Simulation summary

Be6Te5Se (space group Cm) / GFN1-xTB (tight binding) / polycrystalline shear modulus in the Voigt-Reuss-Hill approximation: 59.53 GPa / modulus of elasticity (Hill average): 145.2 GPa / highest Gamma-point phonon wavenumber of the calculated cell: 690.8 cm^-1 / ΔH_mix relative to BeSe (F-43m) and BeTe (F-43m): 19.75 meV per atom / polycrystalline Poisson's ratio ν (Hill average): 0.220 / aggregate compressional wave velocity VP: 5.671 km s⁻¹
zinc-blende InAs / GFN1-xTB (tight binding) / highest Gamma-point phonon wavenumber of the calculated cell: 226.5 cm^-1